Simulation summary

compound  symmetry  functional  remark  bulk modulus B0 [GPa]
TiCoNiCu  P4mm, tetragonal  DFT-PBEsol  -  193
Gd2YZn6Al6  Fmmm  MACE-MPA-0 (machine-learned potential)  -  83
RhPt2Cu8  C2/m, monoclinic  DFT-PBEsol  -  198
NiSnSb  Pmn21, orthorhombic  MACE-MPA-0 (machine-learned potential)  doubtful: it relaxed to a cell whose proportions differ from the given one's by over 8%  82
Ti3CrN4  R-3m  PET-OMat-S (machine-learned potential)  -  250
Mg4Bi3  I-43d, cubic  DFT-HSE06  -  46
MgCdTeS  Cm  DFT-r2SCAN  -  48
HfTiSi2  C2, monoclinic  DFT-r2SCAN  -  156
NiRu2Cu2Al5  Cm, monoclinic  PET-OMat-S (machine-learned potential)  -  136
ZrTi3V2C6  C2/m, monoclinic  MACE-MPA-0 (machine-learned potential)  -  268
FePt2Ni  I-4m2, tetragonal  PET-OMat-S (machine-learned potential)  -  204
MgZnSc4Se8  F-43m, cubic  DFT-PBEsol  -  65
RbTlIn2I4  P2/m, monoclinic  DFT-PBEsol  -  16
MgZn6Ga2  Immm, orthorhombic  SevenNet-0 (machine-learned potential)  -  57
In3Ga2PSb4  R3m, rhombohedral  MACE-MPA-0 (machine-learned potential)  -  45
Co8In  I4/mmm, tetragonal  MACE-MPA-0 (machine-learned potential)  -  170
MgSc2In  C2/m, monoclinic  PET-MAD-S 1.6 (machine-learned potential)  -  60
VMo  Pm-3m, cubic  PET-MAD-S 1.6 (machine-learned potential)  -  170
Ni6TiSi2Ge2  Amm2, orthorhombic  MACE-MPA-0 (machine-learned potential)  -  164
Sr2CdPAs  Cmc21, orthorhombic  PET-MAD-S 1.6+D3(BJ) (machine-learned potential)  -  46
NaSrLaF6  P3  SevenNet-0 (machine-learned potential)  -  62
Bi2STeCl2  P3m1  rVV10  -  27
TaRhZn2  Cmm2, orthorhombic  PET-MAD-S 1.6 (machine-learned potential)  doubtful: it relaxed to a cell whose proportions differ from the given one's by over 8%  136
Hf2MnIn  P4/mmm, tetragonal  PET-OMat-S (machine-learned potential)  -  110
Co3Pd3Ni  R3m, rhombohedral  EAM (force field)  -  174
Al3PAs2  P63mc  MACE-MPA-0 (machine-learned potential)  -  86
ZnAlGaSiAs4  I-4, tetragonal  DFT-HSE06  -  75
HfZr3Ti2Ni2  I4mm, tetragonal  PET-OMat-S (machine-learned potential)  -  114
TiIr2Ga  I4/mmm  DFT-r2SCAN  -  252
Zr2Pt12CuAg  I4/mmm, tetragonal  PET-OMAD-S (machine-learned potential)  -  228
Mg5Zn2O7  Immm, orthorhombic  SevenNet-l3i5 (machine-learned potential)  -  150
EuHCl  P4/nmm, tetragonal  vdW-DF2  -  42